Calculated properties

We ran DFT (r2SCAN) on Co substituting for Al at the Σ3 (112)[1-10] symmetric tilt grain boundary in CsCl-type RhAl (substituting on the most compressed Al site, one solute atom per 0.87 nm²) (remark: not checked against measurements) and found that its E_seg relative to a substitutional site in bulk RhAl (negative if bound) is 0.16 eV.